First-principles data

Within HSE, a Ge2Pd7Sn(100) slab (I4/mmm) (6.0 Å thin film) is found to have an electron work function of 4.56 eV.

Within DFT-LDA, a quaternary Heusler CoMnRhSn(110) slab (8.6 Å thin film) is found to have an electron work function of 4.65 eV.